Computed values

1. monoclinic HfNTi [C2/m, no. 12]: HSE06 (remark: doubtful: it includes the strain energy of another functional's geometry) formation energy -1.32 eV/atom
2. hexagonal AlNb2Ni3 [P63/mmc, no. 194]: BEEF-vdW formation energy -0.34 eV/atom
3. orthorhombic Al3P2Sb [Imm2, no. 44]: GGA-PBEsol formation energy -0.39 eV/atom
4. cubic BiCsI6InRb [F-43m, no. 216]: HSE06 formation energy -1.05 eV/atom
5. tetragonal Au2RhSc [I4/mmm, no. 139]: r²SCAN formation energy -0.69 eV/atom
6. cubic Hg3PbTe4 [Pm-3m, no. 221]: LDA formation energy -0.19 eV/atom
7. Sr3Ca2Al5Sn [P-6m2]: GGA-PBEsol formation energy -0.35 eV/atom
8. triclinic Br4Cd2I4PbSn [P-1, no. 2]: rVV10 (remark: doubtful: it relaxed to a cell whose proportions differ from the given one's by over 8%) formation energy -1.01 eV/atom
9. V2NiCu [P4/mmm]: r²SCAN formation energy -0.04 eV/atom
10. RhZn [Pm-3m]: r²SCAN+SOC formation energy -0.43 eV/atom
11. CeY2Cd9 [Immm]: GGA-PBEsol formation energy -0.27 eV/atom
12. orthorhombic C4NNa4P3 [Fmm2, no. 42]: HSE06 formation energy 0.44 eV/atom